tetragonal ordered NpOI0.5Br0.5 in P4mm, no. 99 was studied in r2SCAN+rVV10, where its Nv at 300 K equals 2.8e+20 cm⁻³, its energy separation to the next valence band of the same spin equals 0.00 eV and its separation of the valence-band edges of the two spin channels equals 2.68 eV.